| Formula | Case | Functional | Remark | Result |
|---|---|---|---|---|
| Ag(111) (clean surface) | ordered monolayer of the thiol C11H25NS (R-SH → RS* + ½ H2, R = 11-aminoundecyl), 5.56 molecules per nm², 2 per cell | BEEF-vdW on rev-vdW-DF2 geometries | this kind of calculation missed its lab check; without the metal adatoms that real thiolates bind; such changes were mostly too negative | change in work function on coating -1.01 eV |
| hydroxylated α-Al2O3(0001) surface with 15.3 bridging OH groups per nm² | ordered monolayer of the silanetriol C11H27NO3Si (O-H* + R-Si(OH)3 → O-Si(OH)2R* + H2O, R = 11-aminoundecyl), 5.11 molecules per nm², 1 per cell | optB88-vdW on rev-vdW-DF2 geometries | this kind of calculation missed its lab check; such changes were mostly too negative; the silanes aren't cross-linked | change in work function on coating (the step in the vacuum level, with no band bending) 0.75 eV |
| Cu(100) (clean surface) | ordered monolayer of the thiol C6H5F9S (R-SH → RS* + ½ H2, R = 1H,1H,2H,2H-perfluorohexyl), 2.25 molecules per nm², 1 per cell | r2SCAN+rVV10 on rev-vdW-DF2 geometries | this kind of calculation missed its lab check; without the metal adatoms that real thiolates bind; such changes were mostly too negative | change in work function on coating -0.67 eV |
| adsorbate-free rutile-type TiO2(110) | ordered monolayer of the sulfonic acid C4H10O3S (R-SO3H → RSO3* + H*, R = butyl, H* on a surface anion), 2.61 molecules per nm², 1 per cell | BEEF-vdW on rev-vdW-DF2 geometries | this kind of calculation missed its lab check; sensitive to the slab's thickness; such changes were mostly too negative | change in work function on coating (the step in the vacuum level, with no band bending) -1.30 eV |
| bare (110) surface of NiAl | ordered monolayer of the carboxylic acid C13H23F3O2 (R-COOH → RCOO* + ½ H2, R = 12,12,12-trifluorododecyl), 4.33 molecules per nm², 1 per cell | rev-vdW-DF2 | this kind of calculation missed its lab check; such changes were mostly too negative | change in work function on coating -0.42 eV |
| bare Rh(111) | ordered monolayer of the phosphonic acid C11H25O3P (R-PO(OH)2 → RPO3H* + ½ H2, R = undecyl), 4.6 molecules per nm², 2 per cell | BEEF-vdW on rev-vdW-DF2 geometries | this kind of calculation missed its lab check; such changes were mostly too negative | change in work function on coating -1.32 eV |
| (0001) plane of low quartz (α-SiO2) with a silanol number of 9.7 OH/nm² (all geminal) | ordered monolayer of the aminosilane C11H19NSi (O-H* + R-SiMe2(NMe2) → O-SiMe2R* + HNMe2, R = benzyl), 3.25 molecules per nm², 2 per cell | BEEF-vdW on rev-vdW-DF2 geometries | this kind of calculation missed its lab check; such changes were mostly too negative | change in work function on coating (the step in the vacuum level, with no band bending) -1.09 eV |
| bare monoclinic ZrO2(-111) substrate | ordered monolayer of the phosphonic acid C11H26NO3P (R-PO(OH)2 → RPO3H* + H*, R = 11-aminoundecyl, H* on a surface anion), 2.25 molecules per nm², 1 per cell | rev-vdW-DF2 | this kind of calculation missed its lab check; such changes were mostly too negative; protons moved, so the layer isn't quite the equation's product | change in work function on coating (the step in the vacuum level, with no band bending) -1.48 eV |
| OH-terminated 4H-SiC(0001), one OH per outermost Si atom | ordered monolayer of the aminosilane C10H16F9NSi (O-H* + R-SiMe2(NMe2) → O-SiMe2R* + HNMe2, R = 1H,1H,2H,2H-perfluorohexyl), 3.05 molecules per nm², 1 per cell | rev-vdW-DF2 | this kind of calculation missed its lab check; on the hexagonally stacked one of this polytype's two terraces; such changes were mostly too negative; the uncoated slab has two close forms, which differ in work function | change in work function on coating (the step in the vacuum level, with no band bending) 1.36 eV |
| bare wurtzite ZnO(10-10) | ordered monolayer of the carboxylic acid C7H5F9O2 (R-COOH → RCOO* + H*, R = 1H,1H,2H,2H-perfluorohexyl, H* on a surface anion), 1.99 molecules per nm², 1 per cell | BEEF-vdW on rev-vdW-DF2 geometries | this kind of calculation missed its lab check; such changes were mostly too negative | change in work function on coating (the step in the vacuum level, with no band bending) 0.18 eV |
| Ni(111) (clean surface) | ordered monolayer of the phosphonic acid C18H39O3P (R-PO(OH)2 → RPO3* + H2, R = octadecyl), 4.81 molecules per nm², 1 per cell | r2SCAN+rVV10 on rev-vdW-DF2 geometries | this kind of calculation missed its lab check; such changes were mostly too negative | change in work function on coating -0.98 eV |
| Al(111) (clean surface) | ordered monolayer of the phosphonic acid C12H24F3O3P (R-PO(OH)2 → RPO3H* + ½ H2, R = 12,12,12-trifluorododecyl), 4.84 molecules per nm², 1 per cell | optB88-vdW on rev-vdW-DF2 geometries | this kind of calculation missed its lab check; such changes were mostly too negative; noisy by about 0.05 eV; a thicker slab binds a little more weakly | change in work function on coating -0.41 eV |
| unpassivated (010) face of β-Ga2O3 | ordered monolayer of the phosphonic acid C4H11O3P (R-PO(OH)2 → RPO3H* + H*, R = butyl, H* on a surface anion), 1.46 molecules per nm², 1 per cell | optB88-vdW on rev-vdW-DF2 geometries | this kind of calculation missed its lab check; such changes were mostly too negative; protons moved, so the layer isn't quite the equation's product | change in work function on coating (the step in the vacuum level, with no band bending) -0.48 eV |
| Ir(111) (clean surface) | ordered monolayer of the phosphonic acid C12H27O3P (R-PO(OH)2 → RPO3* + H2, R = dodecyl), 5.24 molecules per nm², 1 per cell | rev-vdW-DF2 | this kind of calculation missed its lab check; such changes were mostly too negative | change in work function on coating -2.07 eV |
| Pd(111) (clean surface) | ordered monolayer of the carboxylic acid C9H18O2 (R-COOH → RCOO* + ½ H2, R = octyl), 3.81 molecules per nm², 1 per cell | rev-vdW-DF2 | this kind of calculation missed its lab check; r2SCAN+rVV10's magnetism here may be an artefact; such changes were mostly too negative | change in work function on coating -1.21 eV |
| bare GaN(10-10) | ordered monolayer of the carboxylic acid C9H18O2 (R-COOH → RCOO* + H*, R = octyl, H* on a surface anion), 2.43 molecules per nm², 2 per cell | BEEF-vdW on rev-vdW-DF2 geometries | this kind of calculation missed its lab check; such changes were mostly too negative | change in work function on coating (the step in the vacuum level, with no band bending) -1.10 eV |